* unsupported (011) nanosheet comprising 8 cationic layers of m-Hf<sub>0.5</sub>Zr<sub>0.5</sub>O<sub>2</sub> (P21/c), alternate-plane Hf/Zr ordering, 2×1 lateral supercell, bare surfaces: r2SCAN+rVV10 (remark: not checked against measurements) γ<sub>surf</sub> (mean of both faces) 1.9 J/m^2, total energy relative to the bulk m-phase (P21/c) 553.7 meV per cation, absolute difference in E<sub>vac</sub> between the top and bottom surfaces 0.00 eV
* free-standing HfO<sub>2</sub> slab (parent phase: polar orthorhombic Pca21, orientation: (001), cation layers: 8), polar along c, 1×2 lateral cell, O²⁻ excess on the positive face and equal deficit on the negative face, each 1 per 52 Å²: one-shot HSE06 on r2SCAN+rVV10 orbitals and geometries (remark: not checked against measurements) γ<sub>surf</sub> (mean of both faces) 1.9 J/m^2, total energy relative to the bulk m-phase (P21/c) 467.4 meV per cation, total energy of the corresponding bulk phase relative to the bulk m-phase (P21/c) 71.9 meV per cation
* free-standing (110) slab of tetragonal (P42/nmc) ZrO<sub>2</sub> with 4 cation layers, indexing cell: 3.6 × 3.6 × 5.2 Å, in-plane lattice: relaxed, reference area: as cut, surfaces: bare, symmetry: fixed: PBEsol on r2SCAN+rVV10 geometries (remark: not checked against measurements; keeps its phase only while its symmetry is held) γ<sub>surf</sub> (mean of both faces) 1.9 J/m^2, total energy relative to the bulk m-phase (P21/c) 873.7 meV per cation, absolute difference in E<sub>vac</sub> between the top and bottom surfaces 0.00 eV